| formula | case | theory | remark | base-10 logarithm of the per-site reverse rate constant in s⁻¹ at 300 °C and unit coverages |
|---|---|---|---|---|
| the reaction CH3CH2I* → CH2CH2I* + H* on Rh(111) precovered with 3.0 PF3 per nm² | 1.01 nm² cell | harmonic transition-state theory on RPBE//rev-vdW-DF2 | an adsorbed state may be short-lived; further bonds break past the saddle | 9.9 |
| surface reaction SiCl2(ads) → SiCl(ads) + Cl(ads) on Co/Si-terminated CoSi(100) initially covered with 10.2 O adatoms per nm² | simulation cell of 1.17 nm² in the surface plane | harmonic transition-state theory on r2SCAN+rVV10//rev-vdW-DF2 | the same calculation in rev-vdW-DF2 missed its lab check on clean surfaces' barriers; the surface itself rearranges; the energy of spin polarization is rev-vdW-DF2's; the layer rearranges into a lower form than its reference; an adsorbed state may be short-lived; the saddle has no imaginary mode on a rigid slab; counts from the reactant's rearranged layer; may include a further rebuilding of the surface; the slab's lower magnetic state isn't used | 11.4 |
| SiH3CH3* → SiH2CH3* + H* on Br-precovered, Si-terminated tetragonal MoSi2(112) (6.5 Br/nm²) | simulation cell of 1.24 nm² in the surface plane | harmonic transition-state theory on RPBE//rev-vdW-DF2 | the surface itself rearranges; the layer rearranges into a higher form than its reference, and a lower one may exist; the layer has a lower arrangement that the search missed | 1.0 |
| reaction AlCpI2* → AlI2* + (Cp)* on Al/Rh-terminated RhAl(110) | - | harmonic transition-state theory on optB88-vdW//rev-vdW-DF2 | the same calculation in rev-vdW-DF2 missed its lab check on barriers; a pose with a barely broken bond is lower; the barrier may be far too high, as the path may not begin at the reactant's lowest pose; only an estimate, as no saddle converged | 8.5 |
| the reaction MoO(acac)2(OH)* + H* → MoO(acac)2* + H2O* on Mo(111) | acac: acetylacetonate | harmonic transition-state theory on RPBE//rev-vdW-DF2 | the barrier may be far too high, as the path may not begin at the reactant's lowest pose; only an estimate, as no saddle converged | -7.0 |
| CuI* dissociation step to Cu* + I* on θ-phase CuAl2(001), Al termination, 6.2 C2H5 per nm² precoverage | simulation cell of 1.46 nm² in the surface plane | harmonic transition-state theory on r2SCAN+rVV10//rev-vdW-DF2 | the same calculation in rev-vdW-DF2 missed its lab check on clean surfaces' barriers; the surface itself rearranges; the layer rearranges into a lower form than its reference; an adsorbed atom has sunk below the surface; the layer has a lower arrangement that the search missed; the barrier may be too high, as the path starts above the reactants' lowest state; the saddle has no imaginary mode on a rigid slab | 4.4 |
| splitting of surface-bound Ta(CH3)3(NH2)Cl2 into surface-bound Ta(CH3)3Cl2 and NH2 on the nitrogen-terminated (10-11) face of the epsilon phase of TaN | - | harmonic transition-state theory on r2SCAN+rVV10//rev-vdW-DF2 | the same calculation in rev-vdW-DF2 missed its lab check on barriers; the barrier may be too low, as DFT didn't follow the whole path | -4.1 |
| the reaction HI* → H* + I* on Ru(0001) precovered with 1.9 (EtCp) per nm² | 1.59 nm² cell | harmonic transition-state theory on RPBE//rev-vdW-DF2 | - | -7.4 |
| the reaction CH3CH(CH2)NCCH3* → CH3C(CH2)NCCH3* + H* on Co/Si-terminated CoSi2(110) | - | harmonic transition-state theory on rev-vdW-DF2 | this method missed its lab check on barriers; the surface itself rearranges | 8.0 |
| H2O2(ads) → OOH(ads) + H(ads) on Ir(111) at a CO precoverage of 7.8 nm⁻² | simulation cell of 1.03 nm² in the surface plane | harmonic transition-state theory on optB88-vdW//rev-vdW-DF2 | the same calculation in rev-vdW-DF2 missed its lab check on clean surfaces' barriers; the layer rearranges into a higher form than its reference, and a lower one may exist; an adsorbed state may be short-lived | 9.7 |
| the reaction Ni(cyclo[C(CHCH3)CHCHCHCH])(EtCp)* → Ni(EtCp)* + cyclo[C(CHCH3)CHCHCHCH]* on Ni/Si-terminated NiSi(010) (axes b < a < c) | - | harmonic transition-state theory on r2SCAN+rVV10//rev-vdW-DF2 | the same calculation in rev-vdW-DF2 missed its lab check on barriers; the surface itself rearranges | -6.1 |
| Al(CH3CH(CH2)CH3)(EtCp)(ads) → Al(CH3CH(CH2)CH3)(ads) + EtCp(ads) on RuAl(110) (mixed Al/Ru termination) | - | harmonic transition-state theory on r2SCAN+rVV10//rev-vdW-DF2 | the same calculation in rev-vdW-DF2 missed its lab check on barriers; the slab's lower magnetic state isn't used | 6.6 |
| dissociation step *Al(C2H5)3I → *Al(C2H5)2I + *C2H5 on the (111) facet of Al3Sc terminated by both Al and Sc | - | harmonic transition-state theory on RPBE//rev-vdW-DF2 | an adsorbate has partly split; the barrier may be far too high, as the top wasn't joined to the reactant; no saddle, as the path falls straight to the products | 3.4 |
| cyclo[CH(SiI3)CHCHCHCH](ad) → C5H5(ad) + SiI3(ad) step on the Si termination of C49-TiSi2(021) (unit cell with a < c < b) | - | harmonic transition-state theory on r2SCAN+rVV10//rev-vdW-DF2 | the same calculation in rev-vdW-DF2 missed its lab check on barriers; the surface itself rearranges; an adsorbate has partly split | -2.6 |
| the reaction NH3* + O* → NH2* + OH* on Hf/N-terminated HfN(100) | - | harmonic transition-state theory on RPBE//rev-vdW-DF2 | - | 9.2 |
| reaction AlCpI* → Al(Cp)* + I* on Al/Cu-terminated η2-CuAl(001) (axes b < c < a) | - | harmonic transition-state theory on r2SCAN+rVV10//rev-vdW-DF2 | the same calculation in rev-vdW-DF2 missed its lab check on barriers | 8.8 |